crystal	space group	functional	computed energy gap [eV]
monoclinic LiAg2US4	P2/m, #10	HSE06	1.0
triclinic C10H17N3PbS2	P-1, #2	HSE06	2.9
triclinic C14H11NO	P-1, #2	HSE06	3.8
monoclinic NpO2(SO4)	P21/c, #14	HSE06	3.4